{"formula": "Sc8C4O", "sg": "R-3m", "xc": "r²SCAN", "NN Sc–C separation [angstrom]": 2.27, "NN Sc–O separation [angstrom]": 2.36}
{"formula": "Nb3AtBr7", "sg": "P3m1", "xc": "r2SCAN+rVV10", "maximum sphere-projected spin moment [Bohr magnetons]": 0.18}